Simulation summary

Mg3CdH2F6 [C2/m, monoclinic] / PBE+D3(BJ) (remark: doubtful: it includes the strain energy of another functional's geometry) / mixing energy relative to Mg3CdF8 and Mg3CdH8 in the Cmmm structure -27.82 meV atom⁻¹